Calculated properties

Q: What does rev-vdW-DF2 give for the reaction Ir(cod)(Cp)* + O* → Ir(cyclo[CCHCHCHCH])(cod)* + OH* on Ir(211) (cod: 1,5-cyclooctadiene) (remark: this method missed its lab check; an adsorbate's ring lies on the surface, and has nearly left its metal; the barrier may be far too high, as the path may not begin at the reactant's lowest pose)?
A: The activation barrier from the separately adsorbed reactants is 1.58 eV.